Simulation summary

crystal; symmetry; system; functional; remark; result
CrMnSb₂O₈; Cmmm; (010)-oriented surface, slab thickness = 9.9 Å; r²SCAN; not the ground state; "nearest-neighbor distance averaged over all atoms 1.956 Å; height difference between the highest and lowest nuclei in the film 9.383 Å; minimum distance between any two atoms 1.929 Å"
AgAu3Sn2S4Te2; P1; -; r²SCAN; doubtful: it includes the strain energy of another functional's geometry; ΔHf -0.15 eV/atom
Al₂B₃As₃Sb₂; Imm2; (010)-oriented surface, slab thickness = 5.6 Å; r²SCAN; doubtful: the cells may differ in a second way, such as a distortion that only some of them made, so their differences needn't come from the stated change; work function Φ 4.71 eV
Ti3PtSe6; R-3; neutral Se vacancy, 30-atom cell, from the pure elements; r2SCAN+SOC; doubtful: it includes the strain energy of another functional's geometry; defect formation enthalpy ΔHf 2.52 eV
Pd₂Ni₃GeSi₃; Amm2; (010)-oriented surface, slab thickness = 16.1 Å; HSEsol; doubtful: it includes the strain energy of another functional's geometry; surface energy 1.85 J/m^2
Ge₇S₂Te₅; Cm; neutral point defect S_Te (site 1 of 5), 56-atom simulation cell, with respect to the elemental phases; PBEsol; -; defect formation enthalpy ΔHf -0.20 eV
TaRu₂Ge; -; thin film exposing the (100) face, approximately 8 Å thick, indexed in the ordered unit cell, with Cu on the outermost Ru sites; r²SCAN; -; work function Φ 4.41 eV
BaCa₂MgSi₂O₈; P-3; point defect Fe_Si, 1/6 substitution; PBEsol; -; energy of substitution 6.38 eV
Ba₅Sr₂Ca₅; C2/m; point defect K_Sr, 1/6 substitution; r²SCAN; -; "unit-cell parameter a 14.24 Å; lattice parameter b 6.751 Å; lattice constant c 14.17 Å; mean distance between the dopant and its 14 nearest neighbours 4.442 Å; relative change in mean atomic volume 0.724 %"
LaZr4Se8; R-3m; S substituting for Se (3-fold site), 1 in 16; r²SCAN; -; energy of substitution -0.36 eV
YMnAu₄; P4/mmm; -; PBEsol; -; bulk modulus B 128 GPa
ordered Hf₀.₇₅Ti₀.₂₅SSe; Pm; freestanding sheet, 2 ML; HSE06+D3; -; "nearest-neighbor distance averaged over all atoms 2.531 Å; distance between the outermost atomic planes 9.536 Å; mean interlayer spacing ⟨d⟩ 6.230 Å"